Simulation summary

1. Mg2Sc2Zr (space group I4/mmm): SevenNet-l3i5 (machine-learned potential) (remark: doubtful: it relaxed to a cell whose proportions differ from the given one's by over 8%) volume 24.4 Å³/atom
2. LaCo3Pd2 (space group Cmmm), -1% uniaxial strain along [010]: DFT (PBEsol) magnetic moment 0.77 μB/atom
3. Sr4SnTe5 (space group I4/mmm), +0.75% uniaxial strain along [001]: GW (G0W0 from PBE) theoretical smallest direct gap 1.219 eV
4. Co2Ir2Sb4TeSe3 (space group P1): PET-OMat-S (machine-learned potential) formation energy -0.34 eV/atom
5. BaSrSnGe (space group Amm2): r2SCAN+D3(BJ)-ATM+SOC volume 33.8 Å³/atom
6. CoPt4 (space group I4/m): hybrid DFT (HSE06) magnetic moment 0.80 μB/atom
7. ZrTiHfN3 (space group Imm2), on the lattice of ZrTiNbN3: AM05 density of states within about 0.2 eV of the Fermi level 0.363 states/eV per atom
8. Ti3Mo2 (space group R-3m): EAM (force field) (remark: without LO-TO splitting) highest zone-center phonon 299 cm-1
9. CaSr2As2 (space group P-3m1): PET-MAD-S 1.6 (machine-learned potential) volume 31.3 Å³/atom
10. Co2Fe3 (space group C2/m): DFT (PBEsol) (remark: without LO-TO splitting) highest zone-center phonon 307 cm-1
11. InGa3P3As (space group R3m): evGW0@r2SCAN theoretical band gap 1.31 eV
12. LaPtSbO6 (space group P312): DFT (r2SCAN) (remark: doubtful) electron effective mass 2.83 m_e
13. LaScRu (space group P4/nmm): HSE12 volume 23.3 Å³/atom
14. Zr2VRh (space group P4/mmm), on the lattice of Ta2VRh: optPBE-vdW density of states within about 0.2 eV of the Fermi level 1.109 states/eV per atom, mean Fermi velocity 3.345 10⁵ m/s
15. Zn2SSe (space group P3m1), -0.5% biaxial strain in the (0001) plane: hybrid DFT (HSE06) theoretical smallest direct gap 2.685 eV
16. Nb2MoZn (space group P4/mmm): optB88-vdW (remark: without LO-TO splitting) highest zone-center phonon 244 cm-1
17. ScIn2N3 (space group Cmc21): DFT (PBEsol) transverse speed of sound in a polycrystal 2.904 km/s, elastic Debye temperature 393.9 K
18. CaMgZn2In (space group I-4m2): PET-MAD-S 1.6 (machine-learned potential) bulk modulus 51 GPa
19. ZnAl3 (space group Cmmm): DFT (PBEsol) density of states within about 0.2 eV of the Fermi level 0.335 states/eV per atom, mean Fermi velocity 12.09 10⁵ m/s, shear modulus (Hill average) 31.90 GPa, Young's modulus (Hill average) 84.82 GPa, Drude plasma energy (mean over directions) 10.54 eV, resistivity times mean free path, ρλ (mean over directions) 6.305 10⁻¹⁶ Ω m²
20. Y3SbBi2 (space group P-3m1): r2SCAN+SOC formation energy -1.22 eV/atom
21. barium aluminum tantalate (space group Fm-3m): DFT (r2SCAN) theoretical band gap 4.08 eV
22. BaCaSb2N2 (space group P-4m2): HISS theoretical band gap 0.00 eV
23. CsH2P (space group Cm): DFT (r2SCAN) formation energy -0.38 eV/atom
24. Ta4Rh3 (space group P6/mmm): DFT (PBEsol) volume 15.9 Å³/atom
25. VWGe2Si2 (space group C2/m): DFT (r2SCAN) volume 13.8 Å³/atom
26. AlN (space group F-43m): r2SCAN+D3(BJ) theoretical band gap 3.99 eV [experiment: band gap 5.34 eV (zincblende)]
27. Cu2HfAs2 (space group P-3m1): DFT (PBEsol) lowest optical phonon at the zone centre (negative if imaginary) 84.90 cm⁻¹
28. PdPt3Ag (space group C2/c): DFT (PBEsol) density of states within about 0.2 eV of the Fermi level 1.462 states/eV per atom, shear modulus (Hill average) 56.85 GPa, Young's modulus (Hill average) 157.7 GPa, Poisson's ratio (Hill average) 0.387, longitudinal speed of sound in a polycrystal 4.195 km/s, transverse speed of sound in a polycrystal 1.801 km/s
29. antifluorite dilithium telluride: DFT (r2SCAN) static dielectric constant 8.1
30. Hf2Zr4B3C (space group C2): TM volume 16.2 Å³/atom
31. silver orthothiophosphate (space group Pmn21), +1.5% biaxial strain in the (001) plane, other dimensions held: DFT (r2SCAN) lowest optical phonon at the zone centre (negative if imaginary) 23.94 cm⁻¹
32. SrMoF6 (space group P312), -0.8% biaxial strain in the (11-20) plane: mBJ largest spin moment on one atom 1.726 μB